Simulation summary

We ran DFT (r2SCAN) on tetragonal Fe5Ti4Gd(211) [P4/m] and found that its vacuum work function is 3.84 eV.

We ran DFT (r2SCAN) on rhombohedral Os5Ta3ZrSc(11-20) [R3m] and found that its vacuum work function is 4.52 eV.

We ran DFT (r2SCAN) on monoclinic Ti7NiN8(103) [P21/m] and found that its vacuum work function is 3.39 eV.

We ran DFT (r2SCAN) on orthorhombic RuSb(001) [Pnma] and found that its vacuum work function is 4.62 eV.

When the (100) surface of LaCr2Th2N6 [I4/mmm] is calculated with DFT (PBEsol), the vacuum work function is 3.22 eV.

We ran DFT (r2SCAN) on orthorhombic RhSc3C4(101) [Immm] and found that its vacuum work function is 2.93 eV.

When the (210) surface of MnP-type FeAs [Pnma] is calculated with DFT (r2SCAN), the vacuum work function is 4.67 eV.

When orthorhombic Pd2Li2H(221) [Cmce] is calculated with DFT (PBEsol), the vacuum work function is 3.85 eV.

We ran DFT (r2SCAN) on Cr3Si-type triniobium aluminide(310) and found that its vacuum work function is 4.01 eV.

We ran DFT (r2SCAN) on orthorhombic IrTh3H4O4(100) [Amm2] and found that its vacuum work function is 4.06 eV.

When tetragonal BeV5Nb2SiB4(001) [P4/mcc] is calculated with DFT (r2SCAN), the vacuum work function is 4.65 eV.

We ran DFT (r2SCAN) on hexagonal FeRe2B(10-10) [P63/mmc] and found that its vacuum work function is 4.90 eV.